Crystal; Space group; Case; Functional; Remark; Result
4H-SiC; P63mc; B on Si's site next to Mg on Si's site, 4H polytype, charge 0, spin 3/2, on the quasi-cubic site of Si and the quasi-cubic site of Si, about C1 symmetry, nucleus: C with 1 B at 1.67 Å, 2 Si at 1.88 to 1.89 Å and 1 Mg at 2.12 Å, with the most spin; HSE06; the ground state is unsure; "principal ¹³C hyperfine coupling constant of smallest magnitude 1.96 MHz; ¹³C hyperfine tensor eigenvalue with the second-largest absolute value 2.94 MHz; ¹³C hyperfine tensor eigenvalue with the largest absolute value 53.0 MHz; core spin-polarisation contribution to the ¹³C Fermi contact term -20.6 MHz"
cuprous iodide; F-43m; under uniaxial tension along [100], all other stress components relaxed; r2SCAN; -; "lowest vibrational frequency of a small supercell strained 22.5% in tension (rigid translations removed, imaginary shown as negative) 0.97 THz; lowest vibrational frequency of a small supercell strained 27.5% in tension (rigid translations removed, imaginary shown as negative) 0.63 THz"
reaction Ir(C2H4)2(acac)(g) + N2H4(g) → Ir(s) + 5/2 C2H4(g) + 2 HCN(g) + 2 CO(g) + 7/2 H2(g); -; acac: acetylacetonate; rev-vdW-DF2; this method missed its lab check, putting depositions too far uphill; "electronic energy change of the reaction, ΔE 5.40 eV; Gibbs free energy change at 200 °C for gaseous reactants and products each at 1 bar -1.35 eV; Gibbs free energy change at 300 °C for gaseous reactants and products each at 1 bar -2.52 eV; Gibbs free energy change at 400 °C for gaseous reactants and products each at 1 bar -3.68 eV"
the reaction RuCl2(CO)3* → RuCl(CO)3* + Cl* on Ru(0001) precovered with 3.9 Cl per nm²; -; 1.02 nm² cell; harmonic transition-state theory on optB88-vdW//rev-vdW-DF2; "the same calculation in rev-vdW-DF2 missed its lab check on clean surfaces' barriers; any barrier to entering the layer is left out; may be too fast, as any rise to the separated fragments isn't counted"; log10 of the reactive uptake coefficient at 300 °C, excluding site blocking by the layer 0.0
AlMe2(OiPr) adsorbed on hydroxylated monoclinic HfO2(001), with 7.6 bridging OH per nm²; -; coverage 0.95 per nm², intact; r²SCAN+rVV10; "not checked against measurements; counts from the monomer, though the vapour can be largely dimers"; adsorption energy, defined as E(adsorbate/surface) − E(surface) − E(free adsorbate) -2.84 eV
α-cristobalite SiO2(101) with 4.9 single silanols per nm²; -; band of the C-C stretch of CH2 bonded to C and N (2 modes per cell) at the reacting site after the step O-H* + SiMe3(NC4H8) → O-SiMe2(NC4H8)* + CH4, 1.6 nm² cell; r²SCAN+rVV10; "such values missed their lab check in r2SCAN+rVV10; the product may have lower forms"; intensity-weighted centroid of the harmonic frequencies 974 cm⁻¹
amorphous In-Zn oxide (In:Zn = 1:1); -; "13 O atoms (those within 4 Å of the defect) at an O vacancy (charge +2; the missing O was bonded to 2 In and 2 Zn; nearest metals Zn at 2.4 Å, In at 2.5 Å, Zn at 2.7 Å, In at 2.8 Å and Zn at 2.9 Å)"; r2SCAN; "not checked against measurements; a learned potential made the glass; without the cell's charged background, about 0.2 eV higher per unit of positive charge"; mean O 1s ΔBE (initial state, same atoms, defective minus defect-free) 0.20 eV
protolytic cleavage of a ligand from VCl4 by (CH3)2NNH2 yielding V(CH3N(CH3)NH)Cl3 and HCl in the gas phase; -; -; ωB97X-D3(BJ); -; "V-N bond length in the first product (bond formed by the reaction) 1.86 Å; MBO of the newly formed V–N bond in product 1 1.53; V Hirshfeld charge (first product) 0.32 e; length of the newly formed H–Cl bond in the second product 1.28 Å; MBO of the newly formed H–Cl bond in product 2 0.99"
RuAl; Pm-3m; V on Al's site, rich limits set by the pure elements or spontaneous vacancies, ignoring other compounds; RPBE on r²SCAN geometries; not checked against measurements; "solution energy of V under Ru-rich conditions, relative to bulk V -1.28 eV; solution energy of V under Al-rich conditions, relative to bulk V -0.01 eV"
diamond-cubic Ge; Fd-3m; B on Ge's site next to N on Ge's site, net spin 0 μB at charge 0 and 1 μB at charge -1; HSE06; the pair isn't bound at some charges; "mass-weighted atomic displacement between the relaxed 0 and -1 charge states 1.25 amu^½ Å; ΔR_max between charge states 0 and -1 0.10 Å"
α-aluminium oxide; R-3c; Zr_Al-C_O pair, charge 0, spin 1/2, about C1 symmetry, nucleus: O with 4 Al at 1.85 to 2.01 Å, 2.66 Å from the atom with the most spin; r²SCAN on HSE06 geometries; -; "¹⁷O quadrupole coupling constant 2.60 MHz; net unpaired spin inside the atomic Voronoi polyhedron 0.036 electrons"
rutile TiO2; P42/mnm; Ta on Ti's site, charge 0, spin 1/2, about C2v symmetry, nucleus: Ti with 6 O at 1.86 to 2.03 Å, 2.86 Å from the atom with the most spin, the lower in isotropic coupling's size of 2 such; DD-PBE0 on HSE06 geometries; "hardly checked against measurements for such a metal; the defect's images may have set the spin's place; the orbital term is left out, and may be large"; ⁴⁷Ti anisotropic hyperfine coupling b (A∥ = a + 2b) -1.48 MHz
molybdenum (100) surface, bare before adsorption, with 2.5 × 10¹⁴ H atoms/cm² adsorbed; -; 0.79 nm² slab cell; rev-vdW-DF2//r²SCAN+rVV10; "r2SCAN+rVV10 missed its lab check on level shifts; r2SCAN+rVV10's magnetism here may be an artefact"; "electron work function 4.61 eV; shift in work function (ΔΦ) caused by the surface modification 0.25 eV"
hexagonal gallium mononitride; -; V_N-Li_Ga pair, net charge 0, electron spin 1/2, roughly Cs local symmetry; PBEsol on HSE06 geometries; this charge is never the stable one; "total net spin on gallium atoms 0.59 electrons; total net spin on lithium atoms 0.05 electrons; total net spin on nitrogen atoms 0.36 electrons"
rutile tin(IV) oxide; P4_2/mnm; N_O-Al_Sn pair, charge -1, spin 1/2, about C2v symmetry, nucleus: Sn with 6 O at 2.04 to 2.07 Å, 4.78 Å from the atom with the most spin; HSE06; the isotropic part lacks core polarization; "smallest-magnitude principal value of the ¹¹⁹Sn hyperfine tensor 30.8 MHz; principal ¹¹⁹Sn hyperfine coupling constant of intermediate magnitude 30.9 MHz; tin-119 hyperfine tensor eigenvalue with the largest absolute value 33.2 MHz"
F/Si(100)-(2×1) (1 ML, one F per dimer atom); -; "C atom (in C9H17HfN2; bonded to 3 H and N; one of 4 alike) of reacted HfCp(NMe2)3 (split into C9H17FHfN2 (with F from the slab, with no bond to the surface) and C2H6N (on Si)), surface coverage 0.85 nm⁻²"; PBEsol ΔSCF on r²SCAN+rVV10 geometries; "its lab check passed, but had no case like this; other products may be lower"; binding energy Eb of the carbon 1s level with respect to the vacuum level of the surface without adsorbates (calibrated to one measured line) 291.17 eV
Au; Fm-3m; Ni migration by the vacancy mechanism, on Au's site, paired with a vacancy of Au; PBEsol on r²SCAN geometries; the same calculation in r2SCAN missed its lab check on differences between solutes; "diffusion activation energy at the equilibrium vacancy concentration 1.56 eV; Q at fixed vacancy concentration 0.90 eV"
wurtzite AlN; P63mc; Ru on Al's site, charge 0, spin 1/2, about C1 symmetry, nucleus: N with 3 Al at 1.84 to 1.88 Å and 1 Ru at 2.02 Å, 2.02 Å from the atom with the most spin, the lower in isotropic coupling's size of 2 such; DD-PBE0 on HSE06 geometries; -; "¹⁴N Fermi contact hyperfine constant 5.98 MHz; ¹⁴N anisotropic hyperfine constant b (A∥ = a + 2b) 4.20 MHz; ¹⁴N NQCC 1.66 MHz; net unpaired spin inside the atomic Voronoi polyhedron 0.065 electrons"
amorphous In-Zn-O with In:Zn = 5:1; -; O atom (bonded to 3 In and 1 Zn at 2.14 to 2.44 Å), defect-free, melt-quenched sample 4; r2SCAN; "such values missed their lab check; a learned potential made the glass"; "¹⁷O C_Q 3.56 MHz; EFG asymmetry parameter η 0.88"
clean NiSi(010) (Pnma setting, b the shortest axis); -; "N atom (bonded to 2 C and Ta; N-C 1.45 to 1.46 Å, N-Ta 2.05 Å) of intact adsorbed Ta(NMe2)5, surface coverage 0.44 nm⁻²"; r²SCAN ΔSCF on r²SCAN+rVV10 geometries; "its lab check passed, but had no case like this; the thin slab distorts; the surface is metastable, as it has a lower form; at best metastable, as a reacted form is lower; a charge-transfer final state, so the main line may lie higher"; N 1s binding energy (referenced to the Fermi level, calibrated to one measured line) 398.83 eV
hydroxylated (0001) surface of wurtzite ZnO with 5.6 bridging OH groups per nm²; -; Cl atom (bonded to Cl) of intact adsorbed Cl2, surface coverage 0.92 nm⁻²; PBEsol ΔSCF on r²SCAN+rVV10 geometries; "not checked against measurements; the slab has an unscreened polarization field; partly dissociated, with a bond stretched by over 18%; at best metastable, as a reacted form is lower; a bond of the surface opens; less sure, as electrons probably drifted into a level that the hole pulls down"; chemical shift ΔEb of the chlorine 2p3/2 binding energy relative to chlorine bonded to chlorine in Cl2 vapour -5.97 eV
cation-codoped polar orthorhombic Hf0.5Zr0.5O2 containing Mg (3.12% of cation sites) and Ta (6.25% of cation sites); -; mechanically free, single SQS configuration Zr15Hf14Ta2MgO64, uniform polarization flip, spacer layers turn polar and polar layers turn into spacers; PBEsol; not checked against measurements; "reaction energy of polarization switching, E_final − E_initial, without dopant rearrangement -0.8 meV per formula unit; c-axis spontaneous polarization, half the polarization change on switching 54.2 μC/cm2"
amorphous Ga-Zn-O with Ga:Zn = 1:1; -; "O atom (neighbours Ga at 1.91 Å (which has 4 O), Ga at 1.92 Å (4 O), Ga at 1.98 Å (4 O); 2.19 Å from the defect) at an O vacancy (charge +2; the missing O was bonded to 3 Ga; nearest metals Ga at 1.8 Å, Ga at 1.8 Å, Ga at 2.3 Å, Zn at 3.3 Å and Zn at 3.4 Å)"; HSE06 on r²SCAN geometries; "such values missed their lab check; a learned potential made the glass; includes a lasting rearrangement of the glass"; "¹⁷O C_Q 6.26 MHz; EFG asymmetry parameter η 0.47"
β-Si3N4(0001) with 6.0 F and 6.0 NH per nm²; -; "etch step (*N)SiF3 + HF(g) → *NH + SiF4(g) (HF breaking the last Si-N back bond; once the site has reacted with 2 HF), 1.50 nm² cell"; transition-state theory on HSE06-D3(BJ)//r²SCAN+rVV10; r2SCAN+rVV10 missed its lab check on barriers; "log10 of the elementary-step rate per free surface site in s⁻¹ from the gas at p = 1 Torr and T = 25 °C -13.3; log10 of the elementary-step rate per free surface site in s⁻¹ from the gas at p = 1 Torr and T = 250 °C -6.6; log10 of the elementary-step rate per free surface site in s⁻¹ from the gas at p = 1 Torr and T = 600 °C -3.0; base-10 logarithm of the first-order rate constant in s⁻¹ for reaction of the adsorbed reactant at 25 °C -8.2; base-10 logarithm of the first-order rate constant in s⁻¹ for reaction of the adsorbed reactant at 250 °C 0.1; base-10 logarithm of the first-order rate constant in s⁻¹ for reaction of the adsorbed reactant at 600 °C 4.6"